Computed values

With DFT (PBE), we obtain for the wurtzite indium(III) nitride (10-10) surface (t_film = 9.3 Å) an IP of 5.13 eV. Calculations on substitutional Bi on the Se site (Bi_Se) (next to 3 Ge) in rhombohedral GeSb2Se4 (#160) (substituted fraction x = 1/16) with DFT (r2SCAN) yield a calculated occupied-unoccupied gap of 0.000 eV. With PW91, we obtain for the (0001) surface of CoIr2 (P-3m1) (19.1 Å film) an electronic DOS in a window of about ±0.2 eV centered on the Fermi energy of 1.260 states/eV per atom, a DOS spin polarization near EF of -14.00 % and a largest local magnetic moment (spin contribution) of 1.603 μB. With rev-vdW-DF2, we obtain for monoclinic Sc3In2N5 (#12) a conduction-band effective mass of 0.52 mₑ. Calculations on a thin film exposing the (010) face of K2Au2GeSe4 (roughly 10 angstroms thick, using the ordered phase's crystallographic axes, outermost selenium atoms replaced by tellurium) with HSE06@PBE yield a calculated minimum direct band gap of 2.067 eV. With HSEsol, we obtain for the cubic aluminum arsenide (110) surface (t_film = 18.1 Å) an E_vac − E_CBM of 4.25 eV. In the lab, AlAs (F-43m) shows an electron affinity of 3.56 eV. With DFT (PBEsol), we obtain for a neutral Se vacancy defect (Vac_Se) in a sheet of gallium(II) selenide (36 atoms per supercell) an IP of 5.52 eV. With optB86b-vdW, we obtain for a thin film exposing the (100) face of vanadium dioxide (about 9 Å thick, with sulfur in place of the outermost oxygen) a WF of 6.00 eV. Calculations on substitutional Al on the In site (Al_In) (site 2 of 2) in trigonal InGa2N3 (#156) (substituted fraction x = 1/6) with MACE-MPA-0 (machine-learned potential) yield a substitution energy E_sub of -3.49 eV. Calculations on the β-silicon nitride (0001) surface (t_film = 5.9 Å) with DFT (PBE) yield an E_vac − E_CBM of 3.88 eV. Experimentally, Si3N4 (amorphous) has an electron affinity of 2.1 eV. Calculations on the trigonal InGaSb2 (11-20) surface (#156) (t_film = 4.5 Å) with DFT (r2SCAN) (remark: doubtful: it includes the strain energy of another functional's geometry) yield a surface energy γ of 0.36 J/m². With hybrid DFT (HSE06), we obtain for the diamond-cubic germanium (001) surface (#227) (hydrogen-terminated film, 11.5 Å thick) an E_vac − E_CBM of 3.52 eV. Calculations on the trigonal GaAlP2 (11-20) surface (#156) (t_film = 11.7 Å) with DFT (PBE) yield an IP of 5.57 eV. With DFT (PBE), we obtain for hexagonal close-packed zinc an electronic DOS in a window of about ±0.4 eV centered on the Fermi energy of 0.234 states/eV per atom, a direction-averaged Drude plasma frequency of 9.015 eV, a Drude ħω_p (ab-plane component) of 8.621 eV, a Drude plasma frequency for light polarized along c of 9.754 eV, a ρ0λ averaged over transport directions of 9.509 10⁻¹⁶ Ω m² and a ρλ perpendicular to the c-axis of 10.04 10⁻¹⁶ Ω m². Experiment gives it a plasma energy of 10 eV. Calculations on tetragonal HfZrSi2O8 (#119) with DFT (PBE) yield a formation enthalpy of -3.18 eV atom⁻¹. Calculations on the (0001) surface of alpha-Ti (P63/mmc) (9.3 Å film) with PW91 yield an electronic DOS in a window of about ±0.2 eV centered on the Fermi energy of 1.739 states/eV per atom. Calculations on the cubic palladium (111) surface (#225) (t_film = 13.7 Å) with MEAM (force field) yield a surface energy γ of 1.43 J/m². In experiments on Pd (fcc, Fm-3m), the mean surface energy is 2.1 J/m². Calculations on the tetragonal IrPd (110) surface (#123) (t_film = 3.9 Å) with DFT (PBE) yield an average nearest-neighbor distance ⟨dNN⟩ of 2.581 Å, a film thickness measured between the outermost atomic centers of 2.100 Å and a shortest interatomic contact of 2.483 Å. Calculations on the rhombohedral Pb5S3Se2 (11-20) surface (#166) (t_film = 8.5 Å) with DFT (PBEsol) yield a calculated band gap of 1.15 eV. With DFT (r2SCAN), we obtain for neutral antisite C on the N sublattice (C_N) in rhombohedral Zr3CN (#148) (30-atom supercell, referenced to the pure elements) a formation enthalpy of 2.03 eV. Calculations on rosiaite-type lead metaantimonate with DFT (PBE) (remark: doubtful) yield a formation enthalpy of -1.44 eV atom⁻¹. With DFT (PBE), we obtain for the C11b molybdenum digermanide (101) surface (t_film = 12.4 Å) a surface energy γ of 1.52 J/m². Calculations on the orthorhombic Ni2GaSb (100) surface (#31) (t_film = 3.6 Å) with DFT (PBEsol) yield an electronic DOS in a window of about ±0.2 eV centered on the Fermi energy of 0.820 states/eV per atom. Calculations on an ultrathin sheet of rhombohedral In2SeS (#160) (2-layer-thick film) with PET-OMat-S+D3(BJ) (machine-learned potential) yield an energy of cleavage of 0.31 J/m². With DFT (PBEsol), we obtain for the rhombohedral RhPd (10-11) surface (#166) (t_film = 7.0 Å) an electronic DOS in a window of about ±0.2 eV centered on the Fermi energy of 1.798 states/eV per atom. Calculations on orthorhombic Pt2Pd2GeSn (#47) with DFT (PBEsol) yield an electronic DOS in a window of about ±0.4 eV centered on the Fermi energy of 0.290 states/eV per atom. Calculations on substitutional Bi on the Te site (Bi_Te) (site 1 of 2) in trigonal In3GaTe2Se2 (#156) (substituted fraction x = 1/8) with r²SCAN+D3(BJ) yield a substitution energy E_sub of 1.47 eV. Calculations on the (110) surface of Heusler LiPd2Ga (Fm-3m) (8.4 Å film) with DFT (LDA) yield an electronic DOS in a window of about ±0.2 eV centered on the Fermi energy of 0.431 states/eV per atom. Calculations on orthorhombic In2Ga2Te3Se (#42) with DFT (PBEsol) yield a V/N of 27.6 A^3/atom. With DFT (PBE), we obtain for the (110) surface of Co2PdNi (Pmmm) (6.2 Å film) a WF of 4.88 eV. Calculations on the tetragonal ThPt2Si2 (100) surface (#129) (t_film = 6.4 Å) with r²SCAN+SOC (remark: doubtful) yield an electronic DOS in a window of about ±0.2 eV centered on the Fermi energy of 0.511 states/eV per atom. With DFT (r2SCAN), we obtain for tetragonal In2AlSb3 (#119) a length of lattice vector a of 4.538 Å and a cell parameter along the c axis of 19.32 Å.